Computed values

## single Cs atom on free-standing monolayer 1H-MoTe2 with a single Mo vacancy, at the relaxed adatom position
r2SCAN+rVV10 results
q_Bader(Cs): 0.86 e
Hirshfeld spin moment of Cs: 0.03 Bohr magnetons
net spin magnetization: 5 Bohr magnetons
shortest Cs-Te distance: 3.71 Å